r²SCAN+rVV10 gives NH₃ adsorbed on the Ru(0001)(2×2)-O surface with O in hcp hollows at 1/4 ML (non-dissociative adsorption, θ = 0.99 nm⁻²) a min. d(N–Ru), adsorbate N to surface Ru of 2.18 Å and a largest-magnitude change in N-H bond length on adsorption (signed) of 0.005 Å. HSE06 on r²SCAN geometries gives a Ga atom (bonded to 5 O at 1.84 to 2.15 Å) (the lower in coupling of 2 such) in a-InGaZnO₄ (cooling rate 270 K/ps) (no defects, quench #3) (remark: such values missed their lab check; a learned potential made the glass) a C_Q(⁷¹Ga) of -17.0 MHz. DFT-PBEsol predicts that t-phase HfO₂ (P42/nmc) doped with 3.12% Nb (cation-site basis) and 1.56% N (anion-site basis) (unstressed, disorder represented by a single Hf₃₁NbO₆₃N quasirandom cell) (remark: the same calculation in r2SCAN+rVV10 missed its lab check; functionals disagree widely) has a mean static relative permittivity at constant strain of 84.6, a minimum principal static dielectric constant (clamped, constant strain) of 18.4, an intermediate principal clamped static permittivity ε^S of 108.6 and a highest principal static k value at fixed strain of 126.9. RPBE//rev-vdW-DF2 predicts that H abstraction from adsorbed AlH₂(N(CH₃)₂), giving AlH(N(CH₃)₂)* + H*, on Al/Rh-terminated RhAl(110) (remark: this method puts whole depositions too far uphill) has a reaction energy with each species adsorbed separately of -0.12 eV. r²SCAN+rVV10 gives a slab model of the monoclinic ZrO₂ (001) surface (P21/c, free-standing, 6 cation layers) (both in-plane lattice parameters strained by +3%, bare faces) (remark: not checked against measurements) an in-plane σ_bulk parallel to the 5.28 Å cell edge at the same strain (σ > 0 in tension) of 10.44 GPa, an in-plane normal stress of the equally strained bulk transverse to the 5.28 Å lattice vector (positive in tension) of 12.40 GPa, a magnitude of the in-plane shear stress along the 5.28 Å cell edge in the bulk crystal at the same strain of 0.00 GPa, a surface stress σ_s parallel to the 5.28 Å side of the cell (+ tensile, − compressive) of -0.50 N/m, a surface stress f_⊥ (perpendicular to the 5.28 Å cell edge, positive for tension) of -0.47 N/m and an absolute shear surface stress along the 5.28 Å lattice vector of 4.46 N/m. CCSD(T)//ωB97X-D3(BJ) predicts that the gas-phase dissociative electron attachment e⁻ + AlH(nBu) → AlH⁻ + nBu (remark: not checked against measurements) has a thermodynamic threshold energy at 0 K of 1.53 eV. rev-vdW-DF2 gives an ordered monolayer of the phosphonic acid C6H6F9O3P (R-PO(OH)2 → RPO3H* + ½ H2, R = 1H,1H,2H,2H-perfluorohexyl) on bare W(110) (remark: not checked against measurements; a small difference, which magnifies errors) a ΔE per added molecule (2.36 → 2.83 molecules/nm², ΔE < 0 favorable) of -3.1 eV and a ΔE per added molecule (2.83 → 3.54 molecules/nm², ΔE < 0 favorable) of -3.3 eV. r²SCAN on r²SCAN+rVV10 geometries predicts that a surface O atom (bonded to 3 Zn, and to Ga of the adsorbate; level with the adsorbate-free surface's top heavy atom) beside the adsorbed product of the step O-H* + GaEt3 → O-GaEt2* + C2H6 on hydroxylated wurtzite ZnO(0001), with 5.6 bridging OH per nm² (coverage 0.92 per nm²) (remark: the slab has an unscreened polarization field; the product may have lower forms) has a ground-state partial charge on O from Bader analysis of -1.27 e and a net Bader charge of the core-ionized oxygen atom, core-hole charge included of -0.81 e. r²SCAN+rVV10//rev-vdW-DF2 predicts that Si₂H₆* → SiH₃SiH₂* + H* on Mo(110) precovered with 10.7 O/nm² (supercell area of 1.12 nm²) (remark: the same calculation in rev-vdW-DF2 missed its lab check on clean surfaces' barriers; the layer rearranges into a higher form than its reference, and a lower one may exist; an adsorbate has partly split; an adsorbed state may be short-lived; it may split as it lands; the layer has a lower arrangement that the search missed; the barrier may be too low, as DFT didn't follow the whole path) has an activation energy from the adsorbed reactant of 0.61 eV. DFT (r2SCAN) gives a near-interface interstitial H atom in the Al₂O₃-on-GaN(0001) stack (site in GaN, distance to interface 1 = 2.5 Å, GaN(0001) of Ga polarity next to Al₂O₃, q = +1: bound to 1 N, q = -1: bound to 2 Ga) (remark: one site in one model; one charge is only metastable; its depth differs with its charge; the same calculation in HSE06 missed its lab check) a thermodynamic charge transition level ε(+1/0) referenced to the GaN valence band maximum of 3.62 eV and a thermodynamic charge transition level ε(+1/-1) referenced to the GaN valence band maximum of 2.43 eV. r²SCAN + Boltzmann transport with a constant mean free path predicts that NiHf₅Sb₃ in P6₃/mcm, #193 (after r2SCAN structural relaxation) (remark: this method missed its lab check; the mean Hall coefficient's sign depends on the scattering that is assumed; so anisotropic that a polycrystal's value can lie far from the mean) has an ordinary R_H (B ∥ a, B → 0, 295 K) of 3.55 ×10⁻¹⁰ m³/C, a R_H (ordinary, B → 0, B ∥ c, T = 295 K, negative if electron-like) of 1.32 ×10⁻¹⁰ m³/C and an ordinary R_H at 295 K (low-field limit, directional average, negative if electron-like) of 2.81 ×10⁻¹⁰ m³/C. PBEsol on rescaled r²SCAN geometries gives a freestanding 0.8-nm-diameter nanowire oriented along the [100] direction of TaAs in I4₁md, #109 (periodic Ta₅As₅ cell of 10 atoms, current parallel to the wire, at 300 K) (remark: not checked against measurements) a Sharvin conductance at a Fermi-level offset of -0.2 eV of 2.33 G₀, a Sharvin conductance at a Fermi-level offset of -0.1 eV of 2.01 G₀, a Sharvin conductance at a Fermi-level offset of +0.1 eV of 2.92 G₀ and a Sharvin conductance at a Fermi-level offset of +0.2 eV of 3.95 G₀. DFT (r2SCAN) predicts that an O atom (bonded to 1 Ga and 2 Zn; 3.27 Å from the defect) at interstitial H (charge +1; as a hydroxyl; nearest metals Zn at 2.4 Å, Ga at 2.5 Å, Zn at 2.6 Å, Zn at 2.8 Å and Zn at 2.9 Å) in a-InGaZnO (In:Ga:Zn = 1:3:6) (remark: not checked against measurements; a learned potential made the glass; without the cell's charged background, about 0.2 eV higher per unit of positive charge; with the core hole its sign may differ) has an initial-state chemical shift of the O 1s binding energy from its mean in the defect-free film of -0.14 eV and an initial-state ΔBE(O 1s) vs. the same atom without the defect of 0.19 eV. DD-PBE0 + transition-state theory with r²SCAN prefactors predicts that oxygen vacancy in amorphous indium–zinc oxide (In:Zn atomic ratio 1:5) (mean across samples) (remark: a learned potential made the glass; not checked against measurements) has a base-10 logarithm of the defect diffusivity in cm²/s at 100 °C, Fermi energy at the conduction band edge, with trapping at charge 0 of -20.3, a base-10 logarithm of the defect diffusivity in cm²/s at 200 °C, Fermi energy at the conduction band edge, with trapping at charge 0 of -16.2, a base-10 logarithm of the defect diffusivity in cm²/s at 300 °C, Fermi energy at the conduction band edge, with trapping at charge 0 of -13.5 and a base-10 logarithm of the defect diffusivity in cm²/s at 400 °C, Fermi energy at the conduction band edge, with trapping at charge 0 of -11.6. LAK on r²SCAN geometries predicts that a Ga atom (bonded to 4 O; 2.40 Å from the defect) at interstitial H (charge +1; as a hydroxyl; nearest metals Ga at 2.4 Å, Ga at 2.7 Å, In at 2.8 Å, Ga at 3.1 Å and Ga at 3.4 Å) in a-InGaZnO (In:Ga:Zn = 3:2:1) (remark: such values missed their lab check; a learned potential made the glass; the sign means little, as η is near 1) has a C_Q(⁷¹Ga) of -19.8 MHz. PBEsol ΔSCF on HSE06 geometries predicts that a Si atom (bonded to 1 N at 1.72 Å and 3 Si at 2.34 to 2.42 Å; bonded to the added N; 0.7 Å into the Si from the interface) at a Si dangling bond (backed by three Si, a model of the Pb1 centre) with added NH2 (charge 0; 0.6 Å into the amorphous SiO2 from the interface) in a stack of SiO2 on Si(001) (remark: atoms' shifts narrowly missed their lab check; one small model of the interface; the frozen core made Si's shifts 12% too large in test molecules) has a ΔBE(Si 2p) vs. the interior mean of defect-free Si of 0.39 eV, an initial-state component of the Si 2p binding-energy shift, referenced to the average peak position inside the pristine silicon of -0.02 eV and a final-state component of the Si 2p CLS (vs. defect-free Si interior average) of 0.41 eV.